triclinic sodium lutetium tetrafluoride (NaLuF4) [#1]
functional: r²SCAN
net magnetic moment μ: 0.00 μB per atom

monoclinic Zr2Ta3Si4 [#14]
functional: r²SCAN
net magnetic moment μ: 0.00 μB per atom

tetragonal Mn2SbO6 [#136]
functional: r2SCAN+rVV10
net magnetic moment μ: 0.78 μB per atom

triclinic Na2FeO3 [#1]
functional: r2SCAN+U
net magnetic moment μ: 0.22 μB per atom

BeMoO4 [C2221]
functional: r2SCAN+U
net magnetic moment μ: 0.00 μB per atom

tetragonal LuZrHgGa2 [#136]
functional: PBE
net magnetic moment μ: 0.00 μB per atom

monoclinic (C4H4N2)(C2I2) [#12]
functional: rev-vdW-DF2
net magnetic moment μ: 0.00 μB per atom

monoclinic CsFeO(SeO3) [#4]
functional: PBE
net magnetic moment μ: 0.00 μB per atom

LiScCuGa [F-43m]
functional: r²SCAN
net magnetic moment μ: 0.00 μB per atom

trigonal RbAg3HgS2 [#164]
functional: r²SCAN
net magnetic moment μ: 0.00 μB per atom

RbIrF7 [P312]
functional: r²SCAN
net magnetic moment μ: 0.00 μB per atom

Na3NbSe4 [P-43m]
functional: PBE
net magnetic moment μ: 0.00 μB per atom